formula	space group	method	mean distance between the silver site and the 12 closest atoms [Å]
monoclinic AgAl$_6$	C2/m	r²SCAN	2.851
monoclinic Ag$_2$Cu$_3$	C2/m	r²SCAN	2.708
monoclinic Au$_2$Ag$_2$In	C2/m	r²SCAN	2.948